tetragonal iron palladium platinum boride (Fe4PdPtB4) (space group P4/m) by SevenNet-l3i5 (machine-learned potential) -> highest zone-centre vibration of the computed cell 611.4 cm⁻¹, energy of mixing from Fe2PdB2 and Fe2PtB2 in the P4/mbm structure -1.711 meV/atom
double perovskite Ba2FeWO6 (space group Fm-3m), Al at the Fe position, 1 in every 4 substituted by r²SCAN+rVV10 -> density of states within about 0.4 eV of the Fermi level 0.135 states/eV per atom, spin polarisation near the Fermi level -97.21 %, net spin moment of the cell 11 μB, largest spin moment on one atom 3.642 μB
monoclinic intermetallic Rh2Ga5(001) slab (space group C2/c), t_film = 7.1 Å by GGA-PBEsol -> work function 4.4 eV
GdInO3 (space group P63cm) by r2SCAN meta-GGA -> largest spin moment on one atom 6.930 μB
tetragonal intermetallic Sc5RhAu4 (space group P4/mmm) by GGA-PBEsol (remark: without LO-TO splitting) -> top optical phonon 272 cm-1
tetragonal intermetallic Co2AgAl3 (space group P4/mmm) by MS-PBEl (remark: doubtful: it includes the strain energy of another functional's geometry) -> energy of formation -0.5 eV/atom
monoclinic InGa3P2Sb2 (space group C2) by HSE06 hybrid DFT -> hole mass (harmonic mean over directions) 0.155 m_e
trigonal barium strontium aluminum oxide (BaSrAl4O8) (space group P-31m), neutral native Al interstitial, supercell size: 42 atoms by r²SCAN+D3(BJ)-ATM -> computed widest gap near the Fermi level 2.230 eV, computed gap between filled and empty levels 0.975 eV
rhombohedral silver lanthanum oxide (AgLaO2) (space group R-3m) by HSE06 hybrid DFT -> volume 19 Å³/atom
TiV2Cr (space group P4/mmm), (110) surface, 6.2 Å film by HSE06 hybrid DFT -> computed band gap 0.0 eV
SrRhSn (space group P4/nmm), (100) surface, 13.4 Å film by HSEsol -> work function 3.2 eV
tetragonal intermetallic Zr4IrPt (space group P4/mcc), neutral Ir vacancy, supercell size: 24 atoms by GGA-PBEsol (remark: doubtful: the average over energy may be far from the value at the Fermi level itself, and can even change the other way) -> density of states within about 0.4 eV of the Fermi level 1.226 states/eV per atom
orthorhombic potassium lithium tin telluride (K2Li2SnTe4) (space group Fmm2) by MACE-MPA-0+D3(BJ) (machine-learned potential) -> volume 31 Å³/atom
β-Sr2SiO4 (space group P21/c), Ru substituting for Sr (17-fold site), 1 in 8 by HSE06 hybrid DFT -> lattice constant a 5.644 Å, lattice constant b 7.128 Å, lattice constant c 10.96 Å, mean distance from the doped site to its nearest neighbour 2.120 Å, change in volume per atom -1.009 %
trigonal intermetallic La3Rh2In3 (space group P31m), Cd at the In position, 1 in every 9 substituted by GGA-PBEsol -> density of states within about 0.4 eV of the Fermi level 0.731 states/eV per atom
corundum-type divanadium trioxide(10-11) slab, t_film = 4.0 Å by HISS -> net moment 0.4 μB/atom